DFT results

Formula & Symmetry & System & Method & Quadrupole coupling eQVzz/h of ⁶⁹Ga [MHz] & Net spin on the atom (in its Voronoi cell) [electrons] \\
\hline
alpha-GaN & - & complex formed by a Be substitutional on Ga and a Mg substitutional on Ga, charge -1, spin 1/2, about C1 symmetry, nucleus: Ga with 4 N at 1.93 to 1.97 Å, 1.97 Å from the atom with the most spin & DD-PBE0 on HSE06 geometries & 7.60 & -0.005 \\
β-Ga2O3 & C2/m & Be on Ga's site next to Cl on O's site, charge +1, spin 1/2, on the Ga site with 4 O at a mean 1.84 Å and the O site with 3 Ga at a mean 1.91 Å, about C1 symmetry, nucleus: Ga with 4 O at 1.82 to 1.88 Å, 3.27 Å from the atom with the most spin & DD-PBE0 on HSE06 geometries & 24.2 & -0.003 \\